Calculated properties

At the r2SCAN level, Ru-site Pt in LaRu2Ga2 [#139] (sublattice concentration 1/10) shows a unit-cell edge length a of 4.440 angstrom, a c lattice constant of 9.557 angstrom, a mean distance between the dopant and its 4 nearest neighbours of 2.521 angstrom and a volumetric strain based on volume per atom of 0.057 %.

At the HSE06 level, O-site Se (6-fold site) in CsNaTiO3 [#63] (sublattice concentration 1/24) shows a unit-cell edge length a of 5.995 angstrom, a length of lattice vector b of 12.74 angstrom, a c lattice constant of 5.570 angstrom, a mean distance between the dopant and the closest atom of 2.423 angstrom and a volumetric strain based on volume per atom of 11.15 %.